formula, symmetry, system, theory, remark, result
PdPtGe(100) surface, #129, 5.7 Å film, MS-B86bl, doubtful, electronic density of states near the Fermi level (within about 0.2 eV) 0.436 states/eV per atom
Ti7Co6, #166, -, SevenNet-0 (machine-learned potential), -, compression modulus 162 GPa
HfTiMoPd, #99, -, DFT (PBEsol), -, compression modulus 174 GPa
V3Cr4, #160, -, DFT (PBEsol), -, volume 12 A^3/atom
SrN, C2/m, "C substituting for N (6-fold site), 1 in 16", DFT (r2SCAN), -, electronic density of states near the Fermi level (within about 0.4 eV) 0.592 states/eV per atom
YInI6, C2, -, HISS, -, calculated E_g 2.9 eV
WCo8, I4/mmm, "(001) surface, 7.0 Å film", DFT (PBEsol), -, electronic density of states near the Fermi level (within about 0.2 eV) 1.291 states/eV per atom; spin polarisation of the electronic states near the Fermi level -60.02 %; maximum atom-resolved spin moment 1.616 Bohr magnetons
Rh3Pt(110) surface, #123, 7.6 Å film, DFT (PBEsol), -, calculated E_g 0.0 eV
Sc4GeTe3, #65, "Sb replacing Ge, 1 in 4", DFT (PBEsol), -, ΔE_sub 0.0 eV
Ra2MgF6, #139, "neutral F vacancy defect (2-fold site), 45-atom cell", DFT (PBEsol), -, total spin moment m_s of the cell 1 Bohr magnetons; maximum atom-resolved spin moment 0.019 Bohr magnetons
Ti2AgAl3, #166, "Si replacing Al, 1 in 12", r2SCAN+D3(BJ), -, electronic density of states near the Fermi level (within about 0.4 eV) 0.545 states/eV per atom; spin polarisation of the electronic states near the Fermi level -31.85 %; maximum atom-resolved spin moment 0.765 Bohr magnetons
MgLa2Co2, Immm, "(010) surface, 5.7 Å film", DFT (r2SCAN), -, average nearest-neighbor distance ⟨d_NN⟩ 2.493 Å; z_max − z_min of the slab's atomic positions 3.443 Å; minimum interatomic distance 2.173 Å
Ti4RuNi3Si4, #6, "neutral Ru on the Ti site (site 1 of 4), 24-atom cell, from the pure elements", WC, doubtful: it includes the strain energy of another functional's geometry, energy of formation 0.9 eV
Ca2Pt4ZnSn3, #21, "In replacing Sn (4-fold site), 1 in 9", DFT (PBEsol), -, a-axis lattice constant 5.921 Å; b lattice parameter 5.937 Å; lattice parameter c 11.72 Å; mean distance between the dopant and its 4 nearest neighbours 2.678 Å
SrMoO4, #63, -, TASK, -, calculated smallest valence-to-conduction band gap at the same k-point 5.156 eV
Sc4BBi2(001) surface, #139, 15.0 Å film, hybrid DFT (HSE06), -, calculated E_g 0.0 eV